Computed values

decomposition of chemisorbed or physisorbed C2H5 to surface-bound CH3CH and H on Co/Si-terminated CoSi2(110) by optB88-vdW//rev-vdW-DF2 (remark: the same calculation in rev-vdW-DF2 missed its lab check) → activation barrier relative to the adsorbed reactant 0.65 eV
NaCl-type YP, r2SCAN lattice parameters and atomic positions by PBEsol + Boltzmann transport with a constant mean free path (remark: not checked against measurements) → relative resistivity change in a transverse magnetic field (orbital effect, averaged over three axes, B times mean free path of 100 T nm) 1.7 %, relative resistivity change in a transverse magnetic field (orbital effect, averaged over three axes, B times mean free path of 1000 T nm) 87 %, orbital LMR at B × MFP = 100 T nm (mean of three axes) 0.13 %, orbital LMR at B × MFP = 1000 T nm (mean of three axes) 1.9 %
4H-SiC (P63mc), B on C's site, on the quasi-cubic site of C, net spin 1 μB at charge 0 and 0 μB at charge -1 by HSE06 hybrid DFT (remark: such energies were too low in their lab check) → vertical transition energy for radiative electron capture, initial charge state 0 2.12 eV, optical ionization energy (vertical) for electron detrapping from charge -1 2.88 eV, vertical optical emission energy, defect to valence band, charge -1 before capture 0.26 eV, E_opt (vertical), hole photoionization to the valence band from charge 0 1.02 eV
HCl on the bare platinum (111) surface, molecularly adsorbed at 0.94 per nm² by r2SCAN+rVV10 (remark: at best metastable, as a reacted form is lower in r2SCAN+rVV10) → shortest Cl_ads–Pt_surf bond distance 2.76 angstrom, largest Δd(Cl-H) on adsorption 0.020 angstrom
TiO2/SiO2 superlattice (rutile phase, (101) stacking), 1/1 cation-layer stacking, stress-free, P21 symmetry, ideal rutile axes by DFT-LDA (remark: the same calculation in r2SCAN+rVV10 missed its lab check; the cell is polar, so this may be a frozen ferroelectric's response; undoped rutile TiO2 comes out much too soft) → a-axis soft-mode frequency 119 cm⁻¹, soft TO mode frequency for E ∥ b 108 cm⁻¹, soft phonon frequency for polarization along c 211 cm⁻¹, relative contribution of the soft mode to the lattice dielectric constant along a 0.76, soft-mode fraction of the ionic dielectric constant along b 0.66, fraction of the c-axis ionic permittivity due to the soft mode 0.40
AlNi (Pm-3m), O trapped at a vacancy of Ni by r2SCAN meta-GGA (remark: not checked against measurements) → log10 of the vacancy concentration per host atom required to trap 50% of the O at 100 °C -20.5, log10 of the vacancy concentration per host atom required to trap 50% of the O at 400 °C -11.2, log10 of the vacancy concentration per host atom required to trap 50% of the O at 800 °C -6.8
pristine W(110), reaction SiH3(NiPr2) → SiH2(NiPr2)* + H* (SiH3(NiPr2) = (diisopropylamino)silane) at a full inhibitor layer of (dimethylamino)trimethylsilane (bound by SiMe3(NMe2) → SiC5H14N* + ½ H2; 2.0 per nm²), 1.48 nm² surface unit cell by optB88-vdW//r2SCAN+rVV10 (remark: not checked against measurements; an unconfirmed saddle; the inhibitors move aside, over an unknown barrier) → transition-state energy relative to the separated reactants -1.49 eV
gaseous IrClBr2, name: dibromochloroiridium by ωB97M-V//ωB97X-D3(BJ) (remark: a ground state's spin is unsure) → cation relaxation energy (E_relaxed − E_neutral geometry) -0.10 eV, E(anion//anion) − E(anion//neutral) -0.29 eV
Si at the Σ5 (001) twist grain boundary in bcc Mo, one solute atom per 0.99 nm² by DFT (PBEsol) (remark: only its sign in r2SCAN was checked against measurements) → ΔW_sep per solute atom (Rice-Wang), solute at the most stable site of either fracture surface, negative for embrittlement -0.94 eV
a-WO3 with 4.1 OH/nm² (W native oxide model), reaction O-H* + Ru(EtCp)2 → O-Ru(EtCp)* + EtCpH (Ru(EtCp)2 = bis(ethylcyclopentadienyl)ruthenium) at a full inhibitor layer of bis(dimethylamino)dimethylsilane (bound by SiMe2(NMe2)2 + 2 H* → SiC4H13N* + C2H7N; 2.0 per nm²), less one molecule per cell,, supercell area 1.46 nm², p_gas = 10 Pa by transition-state theory on optB88-vdW//r2SCAN+rVV10 (remark: not checked against measurements; from a constrained structure, not a true saddle; one patch of a glass that a learned potential made; with estimated vibrations) → Ea(from adsorbed state, 250 °C) in the Arrhenius rate law 1.87 eV, log10 of the first-order rate constant for reaction of the adsorbed species, in s⁻¹, at 250 °C -4.9, base-10 logarithm of the reverse rate coefficient in s⁻¹ at 250 °C 12.6, decadic logarithm of the reaction probability per incident molecule at 250 °C -10.8
amorphous InGaZnO4 of low density (5.24 g/cm³), O atom (bonded to 2 In and 1 Ga at 1.87 to 2.15 Å), defect-free, quenched sample 6 by r2SCAN with semicore states (remark: such values missed their lab check; a learned potential made the glass) → electric quadrupole coupling constant C_Q of the O-17 nucleus 4.22 MHz
hydroxylated m-HfO2(-111) slab with 2.3 singly coordinated and 2.3 bridge-bonded OH groups per nm² of surface, Si atom (in C5H13O2Si; bonded to 2 O and C, and to 2 O of the surface) of the adsorbed product of the step O-H* + Si(nPr)(OMe)3 → O-Si(nPr)(OMe)2* + MeOH, surface concentration Γ = 0.76 nm⁻² by r2SCAN+rVV10 (remark: the product may have lower forms) → distance from Si to its nearest bonded O neighbour 1.75 angstrom, longest Si–O bond 1.78 angstrom, length of the Si–C bond 1.90 angstrom, min. Si-O bond length (to surface) 1.65 angstrom, longest Si–O(surf) bond length 1.86 angstrom, Δz above the uppermost heavy atom of the adsorbate-free surface 0.5 angstrom
one Mo interstitial in carbon-doped oxide (SiCOH) with one in four bridges being CH2, q = +2, midgap Fermi level, mean over the most stable site in each supercell by r2SCAN meta-GGA (remark: not checked against measurements; the glass is a bond-switching model) → E_sol vs. bulk Mo 6.29 eV, solution energy relative to a free Mo atom 0.68 eV
tetragonal (P42/nmc) HfO2 with Be on 9.38% of the cation sites and compensating vacancies on 4.69% of the O sites, stress-free, one quasi-random Hf29Be3O61 cell by HSE06 hybrid DFT (remark: the same calculation in r2SCAN+rVV10 missed its lab check; the tetragonal cell is distorted, and is tetragonal only on average) → mean static dielectric constant at fixed strain 26.9, minimum principal static dielectric constant (clamped, constant strain) 19.2, intermediate principal clamped static permittivity ε^S 23.0, largest principal low-frequency dielectric constant, clamped (fixed strain) 38.5
amorphous In-Ga mixed oxide with a molar In-to-Ga ratio of 3:1, O atom (bonded to 3 In; 3.82 Å from the defect) at interstitial H (charge -1; as a hydroxyl; nearest metals In at 2.6 Å, Ga at 2.6 Å, In at 2.8 Å, In at 2.8 Å and In at 3.1 Å) by HSE06 on r2SCAN geometries (remark: such values missed their lab check; a learned potential made the glass; it may ionize in a larger cell; metals trap two of the electrons, and in HSE06 such forms are almost never as stable as charge +1; includes a lasting rearrangement of the glass) → electric quadrupole coupling constant C_Q of the O-17 nucleus 2.81 MHz
InP, substitutional B impurity at the In site (B_In), neutral charge state, defect density 1×10²⁰ cm⁻³ by HSE06 (partly with r2SCAN force constants) + T-matrix and Boltzmann transport (remark: the same calculation in r2SCAN missed its lab check) → κ_lat at 300 K with boundary scattering (L = 20 nm) 3.69 W/(m·K), κ_lat at 300 K with boundary scattering (L = 100 nm) 8.00 W/(m·K), κ_lat at 300 K with boundary scattering (L = 1000 nm) 16.6 W/(m·K)